First-principles data

crystal; space group; system; method; remark; result
clean Ti(0001); -; "Cl atom (in Cl4Mo; bonded to Mo, and to 3 Ti of the surface; one of 3 alike) of the adsorbed product of the step MoCl5 → MoCl4* + Cl*, at a coverage of 0.84/nm²"; PBEsol ΔSCF on r2SCAN+rVV10 geometries; "not checked against measurements; the product may have lower forms"; Cl 2p3/2 binding energy shift relative to Cl bonded to H in gas-phase HCl (work function of the adsorbate-free surface added) -2.86 eV
aqueous cleavage of the Si-O bond of Si(OSi(OH)3)2(OH)-OSi(OH)3 (a cluster model of SiO2) by H3PO4; -; 3 extra explicit H2O, [etchant] = 1 M, associative pathway; r2SCAN-D4/SMD//B3LYP-D4; "this method missed its lab check; the change with temperature is unreliable"; "base-10 logarithm of the per-bond Eyring rate in s⁻¹ at 80 °C and an etchant concentration of 1 mol L⁻¹ 2.0; base-10 logarithm of the per-bond Eyring rate in s⁻¹ at 160 °C and an etchant concentration of 1 mol L⁻¹ 1.5"
LiF; Fm-3m; (111) surface, slab thickness 16.1 Å, surface cell 1×1, ions relaxed, plane spacing d = 1.15 Å at the cut, as-cut terminations Li and F, F side, Li atom at depth 0.95 Å (outermost atom at 0); r2SCAN meta-GGA; "a lower structure may be missing; may depend on the slab's thickness"; "vertical shift from the bulk lattice site (positive towards the vacuum) 0.07 Å; in-plane displacement from the bulk position 0.00 Å; QTAIM atomic charge 0.91 e; closest Li-F contact 1.884 Å; atomic moment μ_at 0.00 μB"
clean Cu(110); -; "surface Cu atom (bonded to 11 Cu, and to Zn of the adsorbate; 1.1 Å below the adsorbate-free surface's top heavy atom) beside the adsorbed product of the step ZnEt2 → ZnEt* + Et*, at a coverage of 0.93/nm²"; RPBE ΔSCF on r2SCAN+rVV10 geometries; "its lab check passed, but had no case like this; the product may have lower forms"; "Cu 2p3/2 core-level binding energy relative to E_F (calibrated against one experimental peak) 932.88 eV; Cu 2p3/2 binding energy shift relative to the substrate peak 0.07 eV"
an O vacancy near the interface of GeO2 on Ge(001); -; 0.9 Å into the amorphous GeO2 from interface 2, at a site bonded to 2 Ge; HISS; "one site in one model; the same calculation in HSE06 missed its lab check"; "effective correlation energy U for defect charge q = +1 -1.82 eV; effective correlation energy U for defect charge q = 0 4.20 eV; effective correlation energy U for defect charge q = -1 -1.46 eV"
the reaction SiIN(C(CH3)(NCH3))(CH3)* → Me-amd* + SiI* on Sc/Si-terminated ScSi(010) (axes c < a < b); -; Me-amd: N,N'-dimethylacetamidinate; harmonic transition-state theory on RPBE//rev-vdW-DF2; "the path may rise further; the barrier may be far too high, as the path may not begin at the reactant's lowest pose; only an estimate, as no saddle converged; further bonds break past the saddle"; "base-10 logarithm of the forward reaction rate constant in s⁻¹ at 200 °C -0.9; base-10 logarithm of the forward reaction rate constant in s⁻¹ at 300 °C 1.4; base-10 logarithm of the forward reaction rate constant in s⁻¹ at 400 °C 3.1; log10 of the backward rate constant in site⁻¹ s⁻¹ at 300 °C and unit coverages -15.3"
Ti2CN; I41/amd; Re migration by the vacancy mechanism, an ordered alloy, on Ti's site, paired with a vacancy of Ti; PBEsol on r2SCAN geometries; "the same calculation in r2SCAN missed its lab check; diffusion in real samples may be far faster"; activation energy of diffusion with equilibrium vacancies, referenced to bulk Ti 10.11 eV
HfZrO4; Pc; gallium dopant on a hafnium site paired with a gallium dopant on a hafnium site, polar orthorhombic phase, Hf and Zr in alternate (001) planes, charge -2, atom: Ga with 6 O at 1.94 to 2.28 Å, part of the defect; r2SCAN ΔSCF; such values missed their lab check, which had only other elements; "Ga 2p XPS chemical shift vs. Ga on the Hf site (q = -1) -0.19 eV; Ga 2p initial-state CLS vs. Ga_Hf (q = -1) -0.19 eV; final-state component of the Ga 2p CLS (vs. Ga_Hf with q = -1) 0.00 eV"
rock salt Al0.67Sc0.33N with P on 2.08% of the anion sites; -; zero stress, one Al32Sc16PN47 special quasirandom structure (SQS); DFT (PBEsol); not checked against measurements; unit-cell dimension a 4.236 Å
clean Ta(110); -; "band of the symmetric Ta-C stretch of CH bonded to two C and two Ta (the lower in wavenumber of 2 such; 2 modes per cell) at the reacting site after the step RuCp2 → Ru(C5H5)* + C5H5*, 1.2 nm² per periodic cell"; DFT (PBEsol); the product may have lower forms; mean bond length ⟨r⟩ of the stretching bonds 2.397 Å
NH2/NH-terminated β-Si3N4(0001) (6.0 NH2 nm⁻², 6.0 NH nm⁻²); -; "band of the rock of CH2 bonded to C and N (mixed with the rock of CH3 bonded to C; rock of CH3 bonded to N; the higher in wavenumber of 2 such; one mode per cell) at the reacting site after the step N-Hf(NH2)(NEtMe)2* + NH3 → N-Hf(NH2)2(NEtMe)* + HNEtMe (earlier: Hf(NEtMe)4 binds at N-H and loses NEtMe as HNEtMe, then NH3 replaces the grafted group's NEtMe with NH2, releasing HNEtMe), 1.5 nm² per periodic cell"; r2SCAN+rVV10; "such values missed their lab check in r2SCAN+rVV10; the product may have lower forms"; vibrational frequency in the harmonic approximation 1164 1/cm
wurtzite GaN; P63mc; vacancy of Ga next to interstitial F, net spin 0 μB at charge -2 and 1 μB at charge -3; r2SCAN meta-GGA; "a lower electronic state was found; one charge is never the lowest (negative U); such energies were too low in their lab check"; "Franck-Condon photoionization energy for electron release from charge -3 1.72 eV; vertical emission energy for recombination of a valence band hole with the defect in charge state -3 0.64 eV"
amorphous In-Ga-O with In:Ga = 2:1; -; "O atom (bonded to 3 In and 1 Ga; to 2 In and 1 Ga without the defect; 3.10 Å from the defect) at an O vacancy holding one H (charge -1; as H on metal; the missing O was bonded to 1 In and 2 Ga; nearest metals In at 1.5 Å, Ga at 2.1 Å, Ga at 2.1 Å, In at 3.2 Å and Ga at 3.4 Å)"; HSE06 on r2SCAN geometries; "such values missed their lab check; a learned potential made the glass; the structure isn't a minimum in HSE06; it may ionize in a larger cell; metals trap two of the electrons, and in HSE06 such forms are almost never as stable as charge +1"; ¹⁷O quadrupole coupling C_Q (eQV_zz/h) 3.00 MHz
near-interface Ga dangling bond backed by three N, SiO2 on the polar faces of GaN; -; 0.7 Å into the GaN from interface 1, the Ga face, (0001), of GaN against SiO2, total charge 0, reaction: among the atoms of Ga-H + HF, a step that breaks Ga-H and F-H and forms Ga-F, Ga-H and H-H; RPBE; "one path at one site in one model; a more direct path may be much lower; an end point may not be fully relaxed; r2SCAN's zero-point terms may not suit the hybrids; not checked against measurements"; ΔE_TS relative to a lone neutral passivated DB and HF gas 0.04 eV
bare AlN(10-10); -; "surface N atom (bonded to 3 Al, and to Hf of the adsorbate; 0.2 Å above the adsorbate-free surface's top heavy atom) beside reacted Hf(NEtMe)4 (split into C9H24HfN3 (on Al and N) and C3H8N (on Al)), coverage 0.59 per nm²"; r2SCAN on r2SCAN+rVV10 geometries; other products may be lower; "ground-state Bader charge of N -2.22 e; q_Bader(N) with the core hole (hole charge included) -1.69 e"
NbAl3; I4/mmm; vanadium dopant on a niobium site; RPBE on r2SCAN geometries; not checked against measurements; defect formation energy of dissolved V, chemical potentials fixed by bulk V and bulk Nb 0.64 eV
bcc Mo Σ3 (111)[1-10] symmetric tilt grain boundary containing Ag solute; -; Mo substitutional site, 1.9 Å off the boundary plane, 1 solute/0.69 nm²; r2SCAN meta-GGA; this method missed its lab check; segregation energy from substitutional solution in bulk molybdenum (negative when the solute is bound) -0.61 eV
the reaction H2O* + O* → 2 OH* on Ru/Si-terminated CsCl-type RuSi(110) precovered with 14.4 Si per nm²; -; 0.97 nm² cell; optB88-vdW//rev-vdW-DF2; "the same calculation in rev-vdW-DF2 missed its lab check on clean surfaces' barriers; the surface itself rearranges"; E_act vs. separately adsorbed reactants 0.36 eV
gas-phase ion-pair formation e⁻ + TeCl(NMe2) → TeCl⁻ + NMe2⁺ (rearranged) + e⁻; -; -; r2SCAN-D4//ωB97X-D3(BJ); not checked against measurements; reaction threshold energy from thermochemistry at 0 K 5.54 eV
hydroxylated monoclinic ZrO2(-111), with 4.5 bridging OH per nm²; -; "Zr atom (in C2H6NZr; bonded to N, and to 4 O of the surface) of the adsorbed product of the step O-H* + (O)2Zr(NMe2)2* → (O)3Zr(NMe2)* + HNMe2 (earlier: Zr(NMe2)4 binds at O-H and loses NMe2 as HNMe2, then the grafted group loses NMe2 as HNMe2 to another O-H), coverage 0.75 per nm²"; r2SCAN ΔSCF on r2SCAN+rVV10 geometries; "its lab check passed, but had no case like this; its calibration, in a metal, may not carry over; the product may have lower forms; less sure for a transition metal in a compound"; Zr 3d5/2 BE (vs. E_vac of the adsorbate-free surface, one-point calibration to experiment) 184.98 eV
monoclinic HfO2; -; vacancy on the oxygen sublattice paired with a silicon dopant on a hafnium site, O site type: 3 × Hf at mean 2.08 Å, spin polarization 0 μB at q = 0 and 1 μB at q = -1; HSE06 hybrid DFT; "from an extrapolated curve; such values missed their lab check"; reorganisation energy λ for q = -1, starting at the q = 0 equilibrium geometry 1.52 eV
the aqueous cleavage of the Si-O bond of Si(OH)3-OSi(OSiH3)3 (a cluster model of SiO2) by HF with H3O⁺; -; 3 further explicit waters, etchant at 1 mol/L, its parts already together, associative path; LC-ωPBE-D3(BJ)/SMD//B3LYP-D4; "this method missed its lab check; in ωB97M-V/SMD it lies below a neighboring minimum, so is no barrier from that side"; relative Gibbs energy of TS2 (hydrogen transfer, 25 °C, separated reactants as zero) 34.1 kJ mol⁻¹
missing oxygen atom in amorphous In-Zn oxide with an In-to-Zn atomic ratio of 1:1; -; S5 (162-atom structural model); r2SCAN + transition-state theory; "a learned potential made the glass; not checked against measurements; corrected for the glass's own relaxation"; lg(D_0 / cm² s⁻¹), charge state +2, Arrhenius fit over 100–400 °C -2.7
clean Rh(111); -; ordered monolayer of the thiol C12H23F3S (R-SH → RS* + ½ H2, R = 12,12,12-trifluorododecyl), molecular coverage 4.02 nm⁻², 1 per periodic cell; r2SCAN+rVV10 on rev-vdW-DF2 geometries; "this kind of calculation missed its lab check; such changes were mostly too negative"; overlayer-induced change in work function ΔW -0.33 eV
H2SO4-assisted SiF3-NHSiH3 + H2O reaction (aqueous Si–N cleavage, silicon nitride cluster model); -; 3 more waters included explicitly, 1 mol dm⁻³ etchant with its components already associated, proceeds associatively; ωB97M-V/SMD//B3LYP-D4; "this method missed its lab check; rough, as its top isn't a saddle; ωB97M-V's Si-N barriers are far below those from measured etch rates"; Gibbs energy of activation at 25 °C taken as the largest increase from the reactants or any preceding minimum on or off the reaction path 48.2 kJ mol⁻¹
interstitial H in amorphous In-Hf oxide (In:Hf = 5:1); -; charge -1, as a hydroxyl whose O is bonded to In at 2.11 Å, In at 2.22 Å, In at 2.36 Å, with the next O 1.72 Å from H; r2SCAN meta-GGA; "a learned potential made the glass; this method's wavenumbers just missed their lab check"; "harmonic O-H stretching frequency 3018 1/cm; O-H bond length 1.001 Å; Bader net charge on hydrogen 0.61 e"
hydroxylated α-cristobalite SiO2(101) (single silanols, 4.9 OH/nm²); -; band of the O-H stretch of OH bonded to In (2 modes per cell) at the reacting site before the step In-O-H* + HfCl4 → In-O-HfCl3* + HCl (earlier: InMe3 binds at O-H and loses Me as CH4, then H2O replaces the grafted group's Me with OH, releasing CH4 (twice)), 1.6 nm² per periodic cell; r2SCAN+rVV10; not checked against measurements; absolute IR intensity A per cell (E-field perpendicular to the surface) 21 km/mol
BN; F-43m; manganese dopant on a boron site, spin-polarized, total moment 2 μB at charge state +2 and 1 μB at charge state +1; HISS; such values missed their lab check; "vertical emission energy for radiative electron capture at charge state +2 5.86 eV; Franck-Condon photoionization energy for electron release from charge +1 6.61 eV; vertical valence-band-to-defect transition energy, initial charge +2 0.79 eV"
transition state for gas-phase ligand exchange between Hf(C2H5)Cl3 and Zn(C2H5)2 to give Hf(C2H5)2Cl2 and Zn(C2H5)Cl; -; via the spin-singlet route; ωB97X-D3(BJ); -; "length of the Hf-Cl bond being cleaved 2.59 Å; MBO of the breaking Hf–Cl bond 0.54; length of the Zn-C bond being cleaved 2.31 Å; MBO of the breaking Zn–C bond 0.33; Hf-C distance (forming bond) 2.31 Å; Mayer bond order of the incipient Hf···C bond 0.78"
Ni; Fm-3m; vacancy-trapped sulfur, FM state, S 12-fold coordinated to Ni; RPBE; not checked against measurements; "vacancy trapping energy of interstitial sulfur neglecting zero-point energy (positive when trapping is favorable) 2.60 eV; interstitial S–vacancy binding energy including zero-point energy (positive = attractive) 2.66 eV"
one H2 molecule on free-standing monolayer 1H-MoSe2 with a single Se site vacant in the top layer; -; split apart and chemisorbed; r2SCAN+rVV10; one such state, which may not be the lowest; "height of its centre of mass above the sheet's mid-plane 0.57 Å; in-plane separation between the molecular center of mass (COM) and the center of the defect 0.80 Å; Bader charge of the molecule's atoms together -0.73 e; shortest H(molecule)–Mo(sheet) distance 1.86 Å; H-H distance between the molecule's formerly bonded atoms 2.172 Å; maximum atomic displacement Δr_max within the membrane 0.11 Å"
amorphous Ga-Zn-O with Ga:Zn = 5:1; -; O atom (bonded to 3 Ga at 1.91 to 1.98 Å), no defects, quench #8; HSE06 on r2SCAN geometries; "such values missed their lab check; a learned potential made the glass"; ¹⁷O quadrupole coupling C_Q (eQV_zz/h) 6.06 MHz